Computed values

RPBE//rev-vdW-DF2 run on Rh(Me-amd)(CO)2* → Rh(CH3NC(CH3)NCH2)(CO)2* + H* over Rh(111) at 10.2 preadsorbed Si per nm², 1.57 nm² cell, Me-amd: N,N'-dimethylacetamidinate (remark: the surface itself rearranges) finished: activation energy (Ea) relative to the adsorbed reactant state = 1.56 eV
HSE06 ΔSCF on r2SCAN+rVV10 geometries run on OH- and NH-covered beta-phase Si3N4(0001) (6.0 and 6.0 per nm², respectively), F atom (bonded to Mo; accepting 2 H bonds from N) of intact adsorbed MoF6, coverage 0.67 per nm² (remark: not checked against measurements; the surface is metastable, as it has a lower form; a bond of the surface opens; less sure, as electrons probably drifted into a level that the hole pulls down) finished: F 1s XPS chemical shift referenced to the F atom bonded to Mo in the free MoF6 molecule = -3.54 eV
r2SCAN+rVV10 on rescaled r2SCAN geometries run on AlN2Ti (I41/amd), interstitial Cl, another low site, Cl takes a site of N and pushes that atom out, Cl next to 3 Al and 3 Ti and 5 N, host N displaced off the lattice sites, 0.24 Å from the nearest ideal N site (remark: not checked against measurements; the small cell strains the interstitial, raising its energy) finished: energy relative to r2SCAN's most stable site (Cl next to 3 Al, 3 Ti and 5 N, host N displaced off the lattice sites), without zero-point energy = 0.14 eV
r2SCAN+rVV10//rev-vdW-DF2 run on Mo(CH2CHCH2)4* dissociation into Mo(CH2CHCH2)3* and CH2CHCH2* on H-precovered Mo(110) (11.4 H/nm²), 1.75 nm² cell (remark: the same calculation in rev-vdW-DF2 missed its lab check on clean surfaces' barriers) finished: activation energy (Ea) relative to the adsorbed reactant state = 1.09 eV, TS energy shift, covered minus clean surface, gas-referenced = 1.34 eV
r2SCAN run on Ce-doped m-Hf0.5Zr0.5O2 (P21/c), 12.5 cat% Ce, clamped to the polar phase's (001) plane at +2% biaxial strain, in its own lowest orientation, one quasi-random Hf14Zr14Ce4O64 cell (remark: not checked against measurements) finished: ΔE relative to the polar Pca2_1 film = -60.8 meV per formula unit
r2SCAN run on Ni2Si (Pnma), B trapped at a vacancy of Ni, the lowest of the inequivalent Ni sites, B next to 8 Ni, one Si atom moved from its own site to a site of Ni, including the vacancy's formation, B taken from B2H6 with release of H2, removed Ni referred to the pure element (remark: not checked against measurements) finished: solution energy E_sol excluding zero-point energy = 2.72 eV, ZPE-corrected solution energy = 2.35 eV
ωB97X-D3(BJ) run on transition state of the gas-phase oxidative addition TaHCp2 + N2H4 → TaH(NH2)2Cp2, triplet path, step 2 of 2 finished: length of the nitrogen–nitrogen bond that breaks during the reaction = 1.72 Å, Mayer bond index of the scissile N–N bond = 0.58, internuclear distance R(Ta–N) for the shorter bond formed on going from reactants to products = 2.16 Å, Mayer bond order of the shorter Ta-N bond formed in the reaction = 0.68, Ta–N bond length (longer bond formed by the reaction) = 2.23 Å, Ta-N Mayer index, longer of the reaction's new bonds = 0.60
r2SCAN+rVV10 run on amorphous SiO2 with 4.1 OH/nm², band of the O-H stretch of OH bonded to Si (one mode per cell) at the reacting site after the step O-H* + O-HfI3* → (O)2HfI2* + HI (earlier: HfI4 binds at O-H and loses I as HI), 1.5 nm² cell (remark: such values missed their lab check in r2SCAN+rVV10; one small patch, and a learned potential made the glass; the product may have lower forms) finished: harmonic frequency = 3797 cm-1, 0→1 transition wavenumber (Morse oscillator estimate) = 3604 cm-1, harmonic frequency with H replaced by D = 2765 cm-1
r2SCAN run on hafnium carbide (Fm-3m), Al substitutional on C finished: Al Bader charge = -0.19 e, atomic magnetic moment of aluminum = 0 Bohr magnetons, relaxation volume = 12.4 Å3, d_min(Al-Hf) = 2.53 Å
r2SCAN on HSE06 geometries run on bixbyite indium oxide (Ia-3), Te substitutional on O, charge +1, spin 1/2, about C1 symmetry, nucleus: O with 4 In at 2.17 to 2.26 Å, 3.51 Å from the atom with the most spin (remark: this charge is never the stable one) finished: quadrupolar coupling constant χ of oxygen-17 = 2.18 MHz, atomic spin population (Voronoi partitioning) = 0.041 electrons
ωB97M-V/SMD//B3LYP-D4 run on H3PO4-assisted aqueous reaction of H2O with the ring cluster SiF2NH(SiH2NH) (a model of silicon nitride) that breaks the Si–N bond of SiF2-NH, 3 further explicit waters, etchant at 1 mol/L, an alternative to the lowest path found, associative path (remark: this method missed its lab check; ωB97M-V's Si-N barriers are far below those from measured etch rates) finished: Δ‡G at 25 °C (greatest increase from the reactants or any preceding local minimum) = 83.6 kJ/mol
DD-r2SCAN run on zinc-blende CdTe (F-43m), Ge on Cd's site, in its lowest form at each charge (remark: not checked against measurements) finished: defect relaxation volume for q = 0 = 7.1 Å3, slope of the defect formation energy versus biaxial strain in the (001) plane (tensile positive) for charge state 0 = -12 meV/%, strain derivative of the defect formation energy under uniaxial tension along [110], charge state 0 = -6 meV/%